r2SCAN on r2SCAN+rVV10 geometries gives technetium-doped 2H-MoTe$_2$ (P63/mmc) at a doping level of 5.4×10²⁰ atoms/cm³ (4.17% Mo-site substitution) (bulk layered crystal, periodic neutral dopants, undoped r2SCAN+rVV10 lattice, site symmetry mm2, no SOC) (remark: not checked against measurements; another form is close in energy, and other methods may prefer it) a Tc-projected weight of the conduction-band edge of 8.6 % and a conduction-band-edge spin splitting ΔE$_c$ (minority − majority) of 0.024 eV.